DFT results

Zn2Si3O8 [C2/m], neutral Si interstitial, 26-atom cell, from the pure elements; SevenNet-l3i5 (machine-learned potential); formation energy 1.61 eV
Cd2SeS [P-4m2]; PET-OMat-S (machine-learned potential); energy of mixing from CdS and CdSe in the F-43m structure 5.672 meV/atom
LaMn3Rh3P4 [P-6m2]; GGA-PBEsol; net magnetic moment 0.22 μB per atom
ordered Cd0.5Zn0.5S [Pmm2], neutral Cd vacancy defect (v_Cd) (site 2 of 2), 24-atom cell; TASK (remark: doubtful: the moment doesn't fit the electron count, so bands are partly filled on this k-mesh); net spin moment of the cell 1.669 μB; largest spin moment on one atom 0.303 μB